When the post-reaction complex of the gas-phase protolysis Pt(NH₂)₃F₃ + NH₃ → Pt(NH₂)₄F₂ + HF (spin multiplicity 1) is calculated with ωB97X-D3(BJ) (remark: spin-contaminated), the entropy at 298 K and 1 bar relative to the separated reactants is -134.1 J/(mol K), the F-H distance (additional bond between the two reactants) is 1.41 Å, the F-H Mayer bond order (additional bond between the two reactants) is 0.21, the total Hirshfeld charge on the first reactant's atoms is -0.31 e and the magnitude of the net spin population on the first reactant's atoms is 0.75.

When the product complex of the gas-phase reaction CoCp2 + Si(NH2)4 → Co(NH2)Cp + Si(NH2)3(cyclo[CHCHCHCHCH]) (doublet; second reactant: a molecular model of an amino group; surface modeled: silicon nitride) is calculated with ωB97X-D3(BJ), the entropy at 298 K and 1 bar relative to the separated reactants is -174.3 J/(mol K), the Co-N distance (additional bond between the two reactants) is 1.94 Å, the Co-N Mayer bond order (additional bond between the two reactants) is 0.62, the total Hirshfeld charge on the first reactant's atoms is -0.13 e and the net spin population on the first reactant's atoms is 0.99.

When the product complex of the gas-phase protolysis Cu(P(CH3)3)Cp + HCOOH → Cu(P(CH3)3)(HCOO) + CpH (singlet) is calculated with ωB97X-D3(BJ), the entropy at 298 K and 1 bar relative to the separated reactants is -161.2 J/(mol K) and the total Hirshfeld charge on the first reactant's atoms is 0.46 e.

We ran ωB97X-D3(BJ) on the product complex of the gas-phase reaction Ru(cyclo[CHCHCHCHN])(EtCp) + Si(NH2)4 → Ru(cyclo[CHCHCHCHN])(NHSi(NH2)3) + EtCpH (singlet; second reactant: a molecular model of an amino group; surface modeled: silicon nitride; EtCpH: 1-ethylcyclopentadiene) and found that its entropy at 298 K and 1 bar relative to the separated reactants is -182.9 J/(mol K), its Ru-N distance (additional bond between the two reactants) is 2.16 Å, its Ru-N Mayer bond order (additional bond between the two reactants) is 0.47 and its total Hirshfeld charge on the first reactant's atoms is 0.12 e.

When the product complex of the gas-phase ligand exchange YCp3 + AlCl3 → YCp2Cl + AlCpCl2 (singlet) is calculated with ωB97X-D3(BJ), the entropy at 298 K and 1 bar relative to the separated reactants is -155.3 J/(mol K), the Y-Cl distance (additional bond between the two reactants) is 2.67 Å, the Y-Cl Mayer bond order (additional bond between the two reactants) is 0.49 and the total Hirshfeld charge on the first reactant's atoms is 0.16 e.

We ran ωB97X-D3(BJ) on the reactant complex of the gas-phase abstraction Cu(iPr-amd) + NH2 → Cu(CH3CH(CH3)NC(CH2)NCH(CH3)CH3) + NH3 (doublet; iPr-amd: N,N'-diisopropylacetamidinate) and found that its entropy at 298 K and 1 bar relative to the separated reactants is -144.4 J/(mol K), its Cu-N distance (additional bond between the two reactants) is 1.79 Å, its Cu-N Mayer bond order (additional bond between the two reactants) is 1.09, its total Hirshfeld charge on the first reactant's atoms is 0.25 e and its net spin population on the first reactant's atoms is 0.69.

When the complex of SiH₂Br₂ with AlH₂Br formed when SiHBr₃ and AlH₃ exchange ligands in the gas phase (spin multiplicity 1) is calculated with ωB97X-D3(BJ), the entropy at 298 K and 1 bar relative to the separated reactants is -130.3 J/(mol K), the Br-Al distance (additional bond between the two reactants) is 2.63 Å, the Br-Al Mayer bond order (additional bond between the two reactants) is 0.38 and the total Hirshfeld charge on the first reactant's atoms is 0.04 e.

We ran ωB97X-D3(BJ) on the product-side complex of the gas-phase protolysis Sb(N(CH₃)₂)3 + HCl = Sb(N(CH₃)₂)2Cl + HN(CH₃)₂ (spin multiplicity 1) and found that its entropy at 298 K and 1 bar relative to the separated reactants is -127.9 J/(mol K) and its total Hirshfeld charge on the first reactant's atoms is 0.12 e.

When the complex of SiF₃I with AlFI₂ formed when SiF₄ and AlI₃ exchange ligands in the gas phase (spin multiplicity 1) is calculated with ωB97X-D3(BJ), the entropy at 298 K and 1 bar relative to the separated reactants is -136.4 J/(mol K), the F-Al distance (additional bond between the two reactants) is 2.02 Å, the F-Al Mayer bond order (additional bond between the two reactants) is 0.34 and the total Hirshfeld charge on the first reactant's atoms is -0.15 e.

When the product complex of the gas-phase protolysis Pt(CH3)3Cp + N2H4 → Pt(NH2NH)(CH3)3 + CpH (spin multiplicity 1) is calculated with ωB97X-D3(BJ), the entropy at 298 K and 1 bar relative to the separated reactants is -191.4 J/(mol K), the C-N distance (additional bond between the two reactants) is 4.12 Å, the C-N Mayer bond order (additional bond between the two reactants) is 0.13 and the total Hirshfeld charge on the first reactant's atoms is 0.07 e.

We ran ωB97X-D3(BJ) on the reactant-complex minimum on the gas-phase potential energy surface for the silylation MoBr₄ + SiH₂Cl₂ → Mo(SiHCl₂)Br₃ + HBr (spin multiplicity 3) and found that its entropy at 298 K and 1 bar relative to the separated reactants is -149.9 J/(mol K), its Mo-Cl distance (additional bond between the two reactants) is 2.71 Å, its Mo-Cl Mayer bond order (additional bond between the two reactants) is 0.35, its total Hirshfeld charge on the first reactant's atoms is -0.10 e and its net spin population on the first reactant's atoms is 1.98.

We ran ωB97X-D3(BJ) on the reactant adduct in the vapor-phase protolysis step RhClI₂ + HI → RhI₃ + HCl (spin multiplicity 1) (remark: a ground state's spin is unsure) and found that its entropy at 298 K and 1 bar relative to the separated reactants is -130.8 J/(mol K).

When an intermediate of the gas-phase ligand exchange Ni(EtCp)2 + AlCl3 → Ni(EtCp)Cl + Al(EtCp)Cl2 (triplet electronic state, with both the bonds the reaction breaks and those it forms) is calculated with ωB97X-D3(BJ), the entropy at 298 K and 1 bar relative to the separated reactants is -178.4 J/(mol K), the total Hirshfeld charge on the first reactant's atoms is 0.24 e and the net spin population on the first reactant's atoms is 1.93.

We ran ωB97X-D3(BJ) on the reactant complex of the gas-phase ligand exchange MoOF4 + Al(N(CH3)2)3 → MoO(N(CH3)2)F3 + Al(N(CH3)2)2F (singlet) and found that its entropy at 298 K and 1 bar relative to the separated reactants is -180.3 J/(mol K), its O-Al distance (additional bond between the two reactants) is 1.91 Å, its O-Al Mayer bond order (additional bond between the two reactants) is 0.53 and its total Hirshfeld charge on the first reactant's atoms is -0.06 e.

We ran ωB97X-D3(BJ) on the product complex of the gas-phase protolysis NiCp2 + CH3CH2OH → Ni(CH3CH2O)Cp + CpH (spin multiplicity 3) and found that its entropy at 298 K and 1 bar relative to the separated reactants is -140.2 J/(mol K), its total Hirshfeld charge on the first reactant's atoms is 0.24 e and its net spin population on the first reactant's atoms is 1.80.

We ran ωB97X-D3(BJ) on an intermediate of the gas-phase ligand exchange HfF4 + In(CH3)3 → Hf(CH3)F3 + In(CH3)2F (singlet, with both the old and the new bonds) and found that its entropy at 298 K and 1 bar relative to the separated reactants is -162.9 J/(mol K) and its total Hirshfeld charge on the first reactant's atoms is -0.18 e.

We ran ωB97X-D3(BJ) on the product complex of the gas-phase protolysis TaCp(CO)4 + N2H4 → Ta(NH2NH)(CO)4 + CpH (spin multiplicity 1) and found that its entropy at 298 K and 1 bar relative to the separated reactants is -165.1 J/(mol K) and its total Hirshfeld charge on the first reactant's atoms is -0.01 e.

We ran ωB97X-D3(BJ) on the prereaction complex for the ligand exchange TaHF₄(g) + AlH₃(g) → TaH₂F₃(g) + AlH₂F(g) (spin multiplicity 1) and found that its entropy at 298 K and 1 bar relative to the separated reactants is -153.1 J/(mol K), its Ta-Al distance (additional bond between the two reactants) is 2.86 Å, its Ta-Al Mayer bond order (additional bond between the two reactants) is 0.36, its H-Al distance (additional bond between the two reactants) is 1.72 Å, its H-Al Mayer bond order (additional bond between the two reactants) is 0.43 and its total Hirshfeld charge on the first reactant's atoms is -0.01 e.

When the product complex of the gas-phase protolysis Pt(MeCp)(CH3)3 + CH3SH → Pt(CH3S)(CH3)3 + MeCpH (singlet; MeCpH: 1-methylcyclopentadiene) is calculated with ωB97X-D3(BJ), the entropy at 298 K and 1 bar relative to the separated reactants is -180.3 J/(mol K) and the total Hirshfeld charge on the first reactant's atoms is 0.20 e.

When the reactant complex of the gas-phase abstraction Rh(cod)Cp + F → Rh(cyclo[CH2CH2CHCHCH2CHCHCH])Cp + HF (doublet; cod: 1,5-cyclooctadiene) is calculated with ωB97X-D3(BJ), the entropy at 298 K and 1 bar relative to the separated reactants is -122.8 J/(mol K), the Rh-F distance (additional bond between the two reactants) is 2.21 Å, the Rh-F Mayer bond order (additional bond between the two reactants) is 0.56, the total Hirshfeld charge on the first reactant's atoms is 0.44 e and the net spin population on the first reactant's atoms is 0.83.

We ran ωB97X-D3(BJ) on the product complex of the gas-phase protolysis NbCp(CO)4 + HCl → NbCl(CO)4 + CpH (spin multiplicity 1) and found that its entropy at 298 K and 1 bar relative to the separated reactants is -145.9 J/(mol K) and its total Hirshfeld charge on the first reactant's atoms is 0.32 e.

We ran ωB97X-D3(BJ) on the reactant complex of the gas-phase oxidative addition NbCp(CO)3 + SiH2Cl2 → NbH(SiHCl2)Cp(CO)3 (singlet) and found that its entropy at 298 K and 1 bar relative to the separated reactants is -169.3 J/(mol K), its Nb-Cl distance (additional bond between the two reactants) is 2.70 Å, its Nb-Cl Mayer bond order (additional bond between the two reactants) is 0.34 and its total Hirshfeld charge on the first reactant's atoms is -0.19 e.

When the reactant complex of the gas-phase ligand exchange NbCp(CO)4 + AlH3 → NbH(CO)4 + AlH2Cp (singlet) is calculated with ωB97X-D3(BJ), the entropy at 298 K and 1 bar relative to the separated reactants is -137.9 J/(mol K), the O-Al distance (additional bond between the two reactants) is 2.10 Å, the O-Al Mayer bond order (additional bond between the two reactants) is 0.34 and the total Hirshfeld charge on the first reactant's atoms is 0.24 e.

We ran ωB97X-D3(BJ) on the reactant adduct in the vapor-phase protolysis step Ru(NH₂)₂F₃ + NH₃ → Ru(NH₂)₃F₂ + HF (S = 1/2) and found that its entropy at 298 K and 1 bar relative to the separated reactants is -136.7 J/(mol K), its total Hirshfeld charge on the first reactant's atoms is -0.23 e and its net spin population on the first reactant's atoms is 1.00.